First-principles data

| Compound | Symmetry | System | Theory | Remark | E_form [eV] |
|---|---|---|---|---|---|
| InGa3Sb4 | R3m | V_Ga⁰ center (site 6 of 6), 48 atoms per supercell, pure elements as reference | r2SCAN | - | 2.14 |
| Ag6Zn6Sn | C2/m | B_i⁰ center, 26 atoms per supercell, pure elements as reference | HSE06 | doubtful: it includes the strain energy of another functional's geometry | 2.34 |
| V5B2Ge | I4/mcm | v_V⁰ center (14-fold site), 32 atoms per supercell, pure elements as reference | r2SCAN | - | 3.53 |
| WPt6Ni | P4/mmm | V_Ni⁰ center, 32 atoms per supercell, pure elements as reference | SevenNet-0 (machine-learned potential) | - | 0.63 |